Calculated properties

Crystal	Method	Ideal work of separation [J/m2]	Minimum interfacial distance [Å]	Potential step due to the interface dipole [eV]
Fm-3m CaF2(111) on Cmcm BaCu4S3(010)	r2SCAN+rVV10	0.352	2.80	-0.123